Calculated properties

formula  system  functional  remark  σ_ion (total, electron impact, 100 eV) [Å²]  σ_ion (total, electron impact, 200 eV) [Å²]  σ_ion (total, electron impact, 500 eV) [Å²]  σ_ion (total, electron impact, 1000 eV) [Å²]
gaseous P2  name: diphosphorus  binary-encounter-Bethe (BEB) theory on Hartree-Fock orbitals with an ωB97M-V threshold  not checked against measurements  6.64  4.78  2.60  1.53